We ran LAK on r2SCAN geometries on an O atom (bonded to 3 In and 1 Ga at 1.94 to 2.34 Å) in a-InGaZnO4 obtained at a quenching rate of 3 K ps⁻¹ (quenched, defect-free, sample ID 4) (remark: such values missed their lab check; a learned potential made the glass) and found that its ¹⁷O quadrupolar coupling constant C_Q is 2.29 MHz.